When Ti2SnO6 [C222] is calculated with PBE (remark: doubtful: it includes the strain energy of another functional's geometry), the E_mix (ref. TiO2 and SnO2, both P6222) is -12.63 meV atom⁻¹.